Simulation summary

According to HSE06, Be₅Si₂N₆ (P2₁2₁2, No. 18) has a ΔHf of -1.21 eV atom⁻¹.
At the r2SCAN+rVV10 level, Ba2TaNbO6 (Fm-3m) shows a ΔHf of -3.21 eV atom⁻¹.
According to r2SCAN+rVV10, HgCd₂SeS₂ (P3m1, No. 156) has a ΔHf of -0.58 eV atom⁻¹.
According to r2SCAN, Ba₂Pb₃O₈ (C2/m, No. 12) has a ΔHf of -1.69 eV atom⁻¹.
At the r2SCAN+rVV10 level, ScIn2S4 (Imma) shows a ΔHf of -1.19 eV atom⁻¹.
At the r2SCANh level, Hf₂(CN₂)F₆ (Cmmm, No. 65) shows a ΔHf of -2.99 eV atom⁻¹.
At the rev-vdW-DF2 level, Rb₆PdGe₂S₈ (C2/m, No. 12) shows a ΔHf of -1.00 eV atom⁻¹.
According to r2SCAN, Zr₆NbN₈ (Cm, No. 8) has a ΔHf of -1.80 eV atom⁻¹.